orthorhombic ordered Ta0.5Nb0.5PtSi (Pmn2_1)
functional: DFT-PBEsol
density of states within about 0.4 eV of the Fermi level: 0.548 states/eV per atom
energy of mixing from NbPtSi and TaPtSi in the Pnma structure: -2.001 meV/atom

tetragonal NaAlSi (P4/nmm)
functional: DFT (r2SCAN)
density of states within about 0.4 eV of the Fermi level: 0.110 states/eV per atom

tetragonal Zr4IrPt (P4/mcc)
functional: DFT (r2SCAN)
remark: doubtful: the average over energy may be far from the value at the Fermi level itself, and can even change the other way
density of states within about 0.4 eV of the Fermi level: 1.098 states/eV per atom

Mg8Ga (I4/mmm), Sn substituting for Ga, 1 in 8
functional: DFT (r2SCAN)
density of states within about 0.4 eV of the Fermi level: 0.358 states/eV per atom

Heusler Co2MnGa (Fm-3m), Pb substituting for Ga, 1 in 8
functional: DFT (LDA)
density of states within about 0.4 eV of the Fermi level: 0.677 states/eV per atom
spin polarisation near the Fermi level: 59.43 %
largest spin moment on one atom: 2.687 μB

monoclinic Pt2Cu3Al4 (P2/m), neutral B_i, 36 atoms/cell
functional: r2SCAN+SOC
density of states within about 0.4 eV of the Fermi level: 0.337 states/eV per atom

rhombohedral La6RhCo (R-3), Ru_Rh, site fraction 1/4
functional: DFT-PBEsol
density of states within about 0.4 eV of the Fermi level: 1.168 states/eV per atom

tetragonal NbPd14Au (P4/mmm), neutral Vac_Pd (site 2 of 5), 32 atoms/cell
functional: mBEEF
density of states within about 0.4 eV of the Fermi level: 1.053 states/eV per atom

tetragonal TaFePt2 (I4/mmm), neutral Vac_Ta, 36 atoms/cell
functional: DFT-PBEsol
density of states within about 0.4 eV of the Fermi level: 0.642 states/eV per atom
spin polarisation near the Fermi level: -41.25 %
net spin moment of the cell: 21.85 μB
largest spin moment on one atom: 2.678 μB

rhombohedral Ag5Cu2 (R-3m), Pd_Ag (site 1 of 3), site fraction 1/20
functional: DFT-PBEsol
density of states within about 0.4 eV of the Fermi level: 0.269 states/eV per atom

hexagonal CuZn15 (P-6m2), Sn_Zn (site 1 of 5), site fraction 1/45
functional: BEEF-vdW
density of states within about 0.4 eV of the Fermi level: 0.223 states/eV per atom

tetragonal Rh2In2Sn (P4/mbm)
functional: DFT (r2SCAN)
density of states within about 0.4 eV of the Fermi level: 0.419 states/eV per atom

tetragonal RuCuAl4 (I4/mmm)
functional: r2SCAN+rVV10
density of states within about 0.4 eV of the Fermi level: 0.432 states/eV per atom

Sr3Al11 (Immm), neutral Al vacancy (6-fold site), 42-atom cell
functional: BEEF-vdW
density of states within about 0.4 eV of the Fermi level: 0.392 states/eV per atom

rhombohedral La2PTe (R3m), neutral Te_P, 28 atoms/cell
functional: hybrid DFT (HSE06)
density of states within about 0.4 eV of the Fermi level: 0.436 states/eV per atom

monoclinic WTiSn2S8 (C2/m), neutral Vac_Sn, 24 atoms/cell
functional: DFT-PBEsol
density of states within about 0.4 eV of the Fermi level: 0.372 states/eV per atom